| formula | symmetry | method | remark | top zone-centre optical mode [1/cm] |
|---|---|---|---|---|
| Al₂BAs₃ | No. 44 | PBEsol | without LO-TO splitting | 598 |